Calculated properties

Crystal	Symmetry	System	Functional	Remark	Result
the gas-phase ion-pair formation e⁻ + YCl2(NEt2) → YCl2⁻ + NEt2⁺ (rearranged) + e⁻	-	-	CCSD(T)//ωB97X-D3(BJ)	not checked against measurements	thermochemical threshold energy at 0 K 7.39 eV
bare (0001)-oriented β-Si3N4 surface	-	F atom (in C4F5; bonded to C; F-C 1.29 Å; one of 3 alike) of reacted octafluorocyclobutane (split into C4F5 (on N and Si) and 3 × F (on Si)), adsorbed at a surface density of 0.67 × 10¹⁴ per cm²	HSE06 ΔSCF on r2SCAN+rVV10 geometries	its lab check passed, but had no case like this; the surface is metastable, as it has a lower form; other products may be lower	core-level F 1s binding energy (from the vacuum level of the adsorbate-free surface, calibrated to one measured line) 694.09 eV
Si(OH)3-SiH2SiH3 + HO2⁻ intermediate of aqueous Si-Si bond oxidation (cluster model of silicon)	-	3 further explicit waters, etchant at 1 mol/L, multistep oxidation; at this point: adduct	ωB97M-V/SMD//B3LYP-D4	-	Si-Si Wiberg bond order (bond to the leaving group) 0.81; intrinsic atomic orbital charge on the central Si 1.54 e; intrinsic atomic orbital charge on the leaving Si 0.09 e
CO on AlN(0001) where each top Al atom carries either OH (three in four) or H2O (one in four)	-	coverage 1.00 × 10¹⁴ cm⁻², molecular state	r2SCAN+rVV10	the slab has an unscreened polarization field; the surface is metastable, as it has a lower form	shortest nonbonded distance from adsorbate C to surface H 2.30 Å; largest change in C-O bond length on adsorption 0.000 Å
TaN (tantalum mononitride)	P-6m2, #187	migration of the Cl interstitial, equilibrium configuration Cl replacing N (host N ejected), highest transition state on the [001] path, Cl with 3 N and 6 Ta nearest neighbours	DFT (r2SCAN)	-	shortest Cl-N distance 2.10 Å; shortest Cl-Ta distance 2.31 Å; distance of Cl from the nearest ideal N site 1.67 Å; length of Cl's hop 0.91 Å
H-terminated 4H-SiC(000-1) (one H per top C atom) after adsorption of 1.0 HCl per nm²	-	removal of one surface atom as SiCl(g), in-plane supercell area: 0.98 nm2	RPBE//r2SCAN+rVV10	not checked against measurements; a rebuilt layer, which a real surface needn't reach; an upper bound; on the hexagonally stacked one of this polytype's two terraces	removal energy (at the easiest site found, with any ligands taken from the surface) 7.96 eV
amorphous In-Ga-Zn-O (In:Ga:Zn = 1:4:1)	-	O atom (bonded to 1 Ga and 3 Zn; 2.13 Å from the defect) at interstitial H (charge +1; as a hydroxyl; nearest metals Zn at 2.4 Å, Ga at 2.5 Å, Ga at 2.5 Å, In at 2.7 Å and In at 2.8 Å)	DFT (r2SCAN)	not checked against measurements; a learned potential made the glass; without the cell's charged background, about 0.2 eV higher per unit of positive charge; with the core hole its sign may differ	initial-state O 1s binding-energy shift (relative to its element's mean in the defect-free film) 0.32 eV; initial-state O 1s binding-energy shift (relative to the same atom without the defect) 0.24 eV
the reaction RuF5* → RuF4* + F* on Ru/Si-terminated CsCl-type RuSi(110) precovered with 3.1 N(CH3)2 per nm²	-	0.97 nm² cell	rev-vdW-DF2	this method missed its lab check on clean surfaces' barriers; the saddle has no imaginary mode on a rigid slab; the clean surface's value is doubtful	energy of the transition state less that on the clean surface, both relative to the gas -0.71 eV
CuAu-type In0.5Ga0.5As	-	pair made of substitutional Si on the In site and substitutional Zn on the Ga site, In and Ga in alternate (001) planes (the real alloy is mostly random), charge 0, atom: As with 1 Si at 2.39 Å, 1 Ga at 2.52 Å, 1 Zn at 2.54 Å and 1 In at 2.65 Å, 2.4 Å from the defect	HSE06 ΔSCF on r2SCAN geometries	such values missed their lab check; one k-point can split like atoms by about 0.3 eV	core-level As 3d binding-energy shift (relative to the perfect crystal) 0.17 eV
adjacent Co-on-Mo and O-on-S substitution pair in suspended monolayer 2H-MoS2	-	-	dielectric-dependent range-separated hybrid r2SCAN	a charge is only barely stable; such values missed their lab check	transition level above valence band (-1/-2) 2.64 eV; transition level below conduction band (-1/-2) 0.11 eV; transition level relative to the vacuum level (-1/-2) -4.02 eV
F on O's site in amorphous In-Ga oxide (In:Ga = 1:1)	-	at an O site originally bonded to Ga at 1.88 Å, Ga at 1.90 Å, In at 2.18 Å, Fermi level at the conduction band minimum, against ½F2 and ½O2	HISS	a learned potential made the glass; not checked against measurements; one site in one model; a lower form exists; may include the glass's own relaxation; it settled at another place or with other bonds	formation energy (charge +1) -0.75 eV
first transition state in the aqueous cleavage of the Si-N bond of Si(OH)2F-NHSiH3 (a cluster model of silicon nitride) by two HF	-	3 further explicit waters, etchant at 1 mol/L, its parts already together, associative path; at this point: Si-F forms	ωB97M-V/SMD//B3LYP-D4	-	Si-N Wiberg bond order (bond to the leaving group) 0.57; intrinsic atomic orbital charge on the central Si 1.96 e; intrinsic atomic orbital charge on the leaving N -0.98 e; Si-F Wiberg bond order (forming bond) 0.15
hydroxylated (101) surface of α-cristobalite SiO2, 4.9 OH nm⁻², all single silanols	-	reaction O-AlMe2* + O3 → O-AlMe(OOOMe)* (oxidant's insertion; following O-H* + AlMe3 → O-AlMe2* + CH4; the grafted Al is bonded to one O and one OH of the surface), 1.63 nm² simulation cell	r2SCAN+rVV10	not checked against measurements	reaction energy (from the separated reactants to the product) -3.25 eV; reaction energy (from the separated reactants to the product, at the best site found) -3.74 eV
six-coordinate site of α-AlF3(01-12)	-	reaction Al(acac)2* + F* + Sn(acac)2(g) → Al(acac)3* + SnF(acac)(g) at a top Al atom (originally bonded to 6 F), in-plane supercell area: 1.92 nm2	HSE06-D3(BJ)//r2SCAN+rVV10	not checked against measurements; a state may be metastable; crowded by its periodic images	reaction energy of the ligand's uptake 0.45 eV
amorphous gallium-zinc oxide (2:1 Ga:Zn)	-	O atom (neighbours Ga at 1.83 Å (which has 4 O), Ga at 1.86 Å (4 O), Ga at 1.89 Å (4 O)), non-defective cell, melt-quench realization 2, spectrum broadened by 1 eV, photon energies calibrated using the experimental ZnO peak	r2SCAN with a full core hole	such values missed their lab check; a learned potential made the glass	onset of the O K-edge absorption (where the cross-section reaches 0.25 Mb) 533.27 eV; centroid of the O K-edge absorption (over 528 to 548 eV) 538.99 eV; peak energy of the O K-edge absorption (the only peak) 537.4 eV
reaction cyclo[CH(CH3)CH2N(CH3)2SiHO]* → SiHN(CH2CH(CH3)(O))(CH3)2* on Ni(111)	-	-	RPBE//rev-vdW-DF2	not checked against measurements	reaction energy (each species adsorbed separately) 1.30 eV
monoclinic hafnium dioxide	P21/c, #14	pair made of substitutional Sn on the Hf site and substitutional Ti on the Hf site, charge +1, spin 1/2, about C1 symmetry, nucleus: O with 1 Sn at 2.03 Å and 2 Hf at 2.07 to 2.18 Å, 2.8 Å from the atom with the most spin	PBEsol on HSE06 geometries	-	isotropic ¹⁷O hyperfine coupling a -2.55 MHz; axial ¹⁷O hyperfine coupling b (A∥ = a + 2b) -8.15 MHz; quadrupole coupling eQVzz/h of ¹⁷O -3.58 MHz; net spin on the atom (in its Voronoi cell) 0.051 electrons
atomic O on the (10-15) facet of Ru precovered with 2.4 N,N′-dimethylacetamidinate ligands per square nanometre	-	1.69 nm² cell, Me-amd: N,N'-dimethylacetamidinate	RPBE//rev-vdW-DF2	the same calculation in rev-vdW-DF2 missed its lab check on clean surfaces	formation energy (against H2O(g) and H2(g)) 0.29 eV
one H atom on free-standing monolayer h-BN with a 21.8° tilt grain boundary of pentagons and heptagons containing B–B bonds	-	relaxed defect not equivalent on both faces, the upper face chosen by convention	HSE06-D3(BJ) on r2SCAN+rVV10 geometries	barely checked against measurements	binding energy (at its deepest site, against the free atom, positive if bound) 1.41 eV; energy relative to ½ H2 (at its deepest site) 0.85 eV; energy relative to an adatom on the pristine sheet (at its deepest site) -1.38 eV
amorphous In-Ga-Zn-O (In:Ga:Zn = 10:1:1)	-	H atom (neighbours Ga at 1.68 Å (which has 3 O), In at 1.93 Å (4 O); nearest O at 2.54 and 2.72 Å) at an O vacancy holding two H (charge +2; as one H on metal and a hydroxyl; the missing O was bonded to 2 In and 1 Ga; nearest metals Ga at 1.8 Å, In at 2.0 Å, In at 2.3 Å, In at 3.2 Å and In at 3.5 Å)	DFT (r2SCAN)	such values missed their lab check, which had only other elements; a learned potential made the glass	quadrupole coupling C_Q of ²H 0.074 MHz; field-gradient asymmetry η 0.23
bare TiN(100)	-	ordered monolayer of the carboxylic acid C12H24O3 (R-COOH → RCOO* + ½ H2, R = 11-hydroxyundecyl), 3.74 molecules per nm², 1 per cell	BEEF-vdW on rev-vdW-DF2 geometries	not checked against measurements	reaction energy per molecule (from the uncoated surface and the gas, negative if favourable) -2.89 eV; work function of the uncoated surface 3.15 eV
amorphous gallium-zinc oxide (1:1 Ga:Zn)	-	Ga atom (bonded to 4 O; 3.68 Å from the defect) at interstitial H (charge -1; as a hydroxyl; nearest metals Ga at 2.5 Å, Zn at 2.6 Å, Zn at 2.7 Å, Ga at 2.7 Å and Ga at 3.6 Å)	HSE06 on r2SCAN geometries	such values missed their lab check; a learned potential made the glass; metals trap two of the electrons; includes a lasting rearrangement of the glass; the sign means little, as η is near 1	quadrupole coupling C_Q of ⁷¹Ga 10.2 MHz
cubic BAs	F-43m	Sc on B's site, in its lowest form at each charge	hybrid DFT (HSE06)	not checked against measurements	lowest principal value of the elastic dipole (positive if it expands the crystal) (charge +1, Fermi level at the valence band top) 7.6 eV; middle principal value of the elastic dipole (positive if it expands the crystal) (charge +1, Fermi level at the valence band top) 23.5 eV; highest principal value of the elastic dipole (positive if it expands the crystal) (charge +1, Fermi level at the valence band top) 23.5 eV
Si3N4 on the polar faces of Al0.25Ga0.75N	-	Si atom (bonded to 4 N at 1.65 to 1.86 Å; 3.3 Å from the defect's centre; 5.1 Å into the amorphous Si3N4 from the interface at the metal face (0001) of Al0.25Ga0.75N) at interstitial H (charge +1; 4.7 Å into the amorphous Si3N4 from the interface at the N face (000-1) of Al0.25Ga0.75N) in a stack	PBEsol ΔSCF on HSE06 geometries	atoms' shifts narrowly missed their lab check; one small model of the interface; the frozen core made Si's shifts 12% too large in test molecules	core-level Si 2p binding-energy shift (relative to the mean line inside the amorphous Si3N4 without the defect) 0.62 eV; initial-state part of the Si 2p shift (relative to the mean line inside the amorphous Si3N4 without the defect) 0.72 eV; final-state (screening) part of the Si 2p shift (relative to the mean line inside the amorphous Si3N4 without the defect) -0.10 eV